Cu5Zn4In [P4/mmm], -0.8% uniaxial strain along [110] by r2SCAN+SOC → density of states N(E) averaged over approximately EF ± 0.2 eV 0.218 states/eV per atom